{"formula": "the reaction W(C6H6)* → W(cyclo[CCHCHCHCHCH])* + H* on Si-terminated tetragonal WSi2(112)", "xc": "r2SCAN+rVV10//rev-vdW-DF2", "remark": "the same calculation in rev-vdW-DF2 missed its lab check", "activation barrier relative to the adsorbed reactant [eV]": 1.87}
{"formula": "zinc blende GaN co-doped with 25% Mg and 25% Zr on the cation sites", "case": "stress-free, one quasi-random Ga24Mg12Zr12N48 cell", "xc": "PBEsol", "remark": "not checked against measurements", "a-axis lattice parameter [Å]": 4.669}
{"formula": "amorphous HfO2 with 6.7 OH per nm²", "case": "reaction O-H* + AlCl3 → O-AlCl2* + HCl (first ligand exchange), 1.19 nm² cell", "xc": "r2SCAN+rVV10", "remark": "a more strongly bound state lies off this path; one patch of a glass that a learned potential made", "ZPE contribution to the surface reaction barrier E_a, referenced to the adsorbed reactant [eV]": -0.07, "ZPE(adsorbed state before reaction) − ZPE(separated reactants) [eV]": 0.04}
{"formula": "H3O⁺-assisted cleavage of the Si–N bond of Si(OH)F2-NHSiH3 (a Si3N4 model cluster) by HF in water", "case": "3 further explicit waters, etchant at 1 mol/L, its parts already together, an alternative to the lowest path found, associative path", "xc": "PBE0-D3(BJ)/SMD//B3LYP-D4", "remark": "this method missed its lab check; rough, as a constrained structure stands in for a saddle; ωB97M-V's Si-N barriers are far below those from measured etch rates", "overall free-energy barrier ΔG‡ (25 °C, largest climb from the reactants or any earlier minimum) [kJ mol⁻¹]": 54.1}
{"formula": "the reaction cyclo[CH(SiCl)CHCHCHCH]* → cyclo[CH(Si)CHCHCHCH]* + Cl* on Si-terminated tetragonal MoSi2(112)", "xc": "RPBE//rev-vdW-DF2", "remark": "the surface itself rearranges", "activation barrier relative to the adsorbed reactant [eV]": 0.48}
{"formula": "amorphous TiO2 surface with an OH density of 4.1 nm⁻²", "case": "tricarbonyl(trimethylenemethane)ruthenium adsorbed on a full inhibitor layer of acetic acid (bound by AcOH + OH* → C2H3O2* + H2O; 4.1 per nm²), 1.46 nm² cell", "xc": "transition-state theory on r2SCAN+rVV10", "remark": "not checked against measurements; one patch of a glass that a learned potential made; with estimated vibrations", "Arrhenius E_des for intact molecular desorption at 250 °C [eV]": 0.68, "log10 A (s⁻¹), molecular desorption, 250 °C": 17.6, "150 °C rate constant for desorption as the intact molecule, as log10(k/s⁻¹)": 9.5, "250 °C rate constant for desorption as the intact molecule, as log10(k/s⁻¹)": 11.0, "350 °C rate constant for desorption as the intact molecule, as log10(k/s⁻¹)": 12.1}
{"formula": "bare Cu(111)", "case": "reaction Si2Cl6 → Si2Cl5* + Cl*, 0.88 nm² cell", "xc": "optB88-vdW//r2SCAN+rVV10", "remark": "not checked against measurements", "reaction energy to the adsorbed products relative to the separated reactants (annealed surface) [eV]": -1.48}
{"formula": "gas-phase dissociation AlCl2(OiPr)⁺ → AlCl2⁺ + OiPr", "xc": "ωB97M-V//ωB97X-D3(BJ)", "remark": "not checked against measurements", "dissociation energy (T = 0 K) [eV]": 2.87}